[GGA-PBE] ordered Sn0.5Si0.5O2 (space group P2), under an applied pressure of 1.5 GPa: calculated smallest direct gap = 2.296 eV
[GGA-PBE] Bi2 Ni3 Sn2 (space group Cm), [100] axis strained by +2%, remaining dimensions unchanged: density of states within about 0.2 eV of the Fermi level = 0.542 states/eV per atom, energy relative to the unstrained cell = 2.908 meV/atom, uniaxial stress, positive in tension = 2.583 GPa
[r²SCAN] Si2 Ti1 V1 (space group Pmm2), (010)-plane biaxial strain: +2.4%, cell clamped out of plane (remark: doubtful): energy relative to the unstrained cell = 13.82 meV/atom
[PET-OMat-S+D3(BJ) (machine-learned potential)] Ga3 O6 Sc1 (space group Cm), (001) in-plane biaxial strain of +1%: energy relative to the unstrained cell = 2.184 meV/atom, mean in-plane stress, positive in tension = 3.054 GPa
[r²SCAN] wurtzite InSb: lowest optical phonon at the zone centre (negative if imaginary) = 32.16 cm⁻¹
[GGA-PBE] Sr2RuSnO6 (space group I4/m), +2.4% uniaxial strain along [100], other dimensions held (remark: not the ground state): density of states within about 0.2 eV of the Fermi level = 0.336 states/eV per atom, spin polarisation near the Fermi level = -98.99 %, largest spin moment on one atom = 1.423 μB, energy relative to the unstrained cell = 3.967 meV/atom, uniaxial stress, positive in tension = 4.775 GPa
[HSE] BaSrHf2O6 (space group P4/mmm), at 3 GPa: calculated band gap = 5.17 eV
[SevenNet-0 (machine-learned potential)] Au2 Th1 (space group P6/mmm), under an applied pressure of 1.5 GPa (remark: without LO-TO splitting): highest zone-center phonon = 124 cm-1